LiSbS2 [C2/c] was studied in vdW-DF-cx, where its energy of formation equals -0.74 eV per atom. Within r2SCAN, LiScF4 [P2/c] is found to have an energy of formation of -3.88 eV per atom. Within BEEF-vdW, lithium calcium silicate [I4̄2m, no. 121] is found to have an energy of formation of -2.74 eV per atom. Within r2SCAN, NbCoP₂ [Pnma, no. 62] is found to have an energy of formation of -0.78 eV per atom. rubidium hexabromostannate [P3̄m1, no. 164] was studied in r2SCAN+rVV10, where its energy of formation equals -1.36 eV per atom. ScZnGe [Pnma] was studied in PBE, where its energy of formation equals -0.56 eV per atom. Within r2SCAN+U, Mn₂FeMoO₆ [P1, no. 1] is found to have an energy of formation of -1.89 eV per atom. TiCuGa [P6₃/mmc, no. 194] was studied in r2SCAN, where its energy of formation equals -0.38 eV per atom. Rb₂BeTiO₄ [F4̄3m, no. 216] was studied in r2SCAN, where its energy of formation equals -2.66 eV per atom. Within r2SCAN, SnSb₂Te [R3̄m, no. 166] is found to have an energy of formation of -0.02 eV per atom. AsP [Cmc2₁, no. 36] was studied in rev-vdW-DF2, where its energy of formation equals 0.06 eV per atom. Within r2SCAN, Sr₂GaAlSi₂ [Pmm2, no. 25] is found to have an energy of formation of -0.51 eV per atom. Within r2SCAN, MgGa₂Ge₂O₈ [P3̄, no. 147] is found to have an energy of formation of -2.06 eV per atom. Within r2SCAN, NaCuS [P6₃/mmc, no. 194] is found to have an energy of formation of -0.80 eV per atom. tungsten trioxide [Cmcm, no. 63] was studied in r2SCAN+D4, where its energy of formation equals -2.26 eV per atom. Experimentally, WO3 (P21/c) has a formation enthalpy of -201.45 kcal/mol, or -2.1839 eV/atom (298 K, yellow form). Th₂Sb₂AsS [P2₁/m, no. 11] was studied in r2SCAN+rVV10, where its energy of formation equals -1.42 eV per atom. Within r2SCAN, AgGaGeSe₄ [I4̄, no. 82] is found to have an energy of formation of -0.45 eV per atom. Within vdW-DF-cx, TlAuO₂ [Cmcm, no. 63] is found to have an energy of formation of -0.32 eV per atom. Within r2SCAN+rVV10, ThPI [P4/nmm, no. 129] is found to have an energy of formation of -1.37 eV per atom. Within r2SCAN+rVV10, Hf₂In₃C [P3̄m1, no. 164] is found to have an energy of formation of -0.53 eV per atom. Within PBEsol, Mg₂PdGa [P6₃/mmc, no. 194] is found to have an energy of formation of -0.50 eV per atom. Within r2SCAN, rocksalt lutetium monotelluride [Fm3̄m, no. 225] is found to have an energy of formation of -1.23 eV per atom. Within r2SCAN, CeSbN [P4/nmm, no. 129] is found to have an energy of formation of -1.26 eV per atom. Ti2V2AlC2N [P63/mmc] was studied in r2SCAN, where its energy of formation equals -1.07 eV per atom. cadmium silicon phosphide chalcopyrite was studied in r2SCAN, where its energy of formation equals -0.29 eV per atom. In the lab, CdSiP2 (I-42d) shows a formation enthalpy of -108.8 kJ/mol. Within r2SCAN, γ-Nb₄N₃ is found to have an energy of formation of -1.14 eV per atom. Within r2SCAN+rVV10, sodium antimonite [C2/c, no. 15] is found to have an energy of formation of -1.65 eV per atom. Within r2SCAN, Sr2LaN2Cl [P-3m1] is found to have an energy of formation of -1.62 eV per atom. Within PBEsol, Ca₂YOF₅ [Imm2, no. 44] is found to have an energy of formation of -3.91 eV per atom. Within r2SCAN+rVV10, AgZn₄Te₄Br [Cm, no. 8] is found to have an energy of formation of -0.50 eV per atom. Within r2SCAN+rVV10, AgScS2 [C2221] is found to have an energy of formation of -1.44 eV per atom. Within r2SCAN, Ti₂RuC [P4/mmm, no. 123] is found to have an energy of formation of -0.70 eV per atom.